[hybrid DFT (HSE06)] Mn3Cr3Nb2O16 [P1]: computed band gap = 1.9 eV
[DFT (r2SCAN)] RhPdCuGe [F-43m]: electrons per atom (filled shells, Ge 4s) = 1.4, band centre from the Fermi level (filled shells, Ge 4s) = -10.07 eV, electrons per atom (filled shells, Ge 4p) = 2.8, band centre from the Fermi level (filled shells, Ge 4p) = -4.88 eV
[DFT (r2SCAN)] LaRu2C2 [Fddd]: mean Bader charge (La) = 1.51 e, mean Bader charge (Ru) = 0.26 e, mean Bader charge (C) = -1.01 e
[r2SCAN+rVV10] NaNpI4 [C2/m]: mean Bader basin volume (Na) = 10.0 Å³, mean Bader basin volume (Np) = 23.4 Å³, mean Bader basin volume (I) = 52.4 Å³